First-principles data

Crystal & Case & Theory & Remark & Binding energy (positive if bound) relative to interstitial H 5.8 Å into the amorphous HfO2 (Fermi level at mid-gap of amorphous HfO2) [eV] \\
\hline
H-decorated O vacancy near the interface of amorphous HfO$_{2}$ on amorphous Al$_{2}$O$_{3}$ & within non-crystalline Al$_{2}$O$_{3}$, 0.1 Å from interface no. 1 & HSE & one site in one model; the defect moves or rebonds away from this site; a lower structure may be missing; the passivant doesn't stay bonded at the defect; its depth differs with its charge; not checked against measurements & -0.45 \\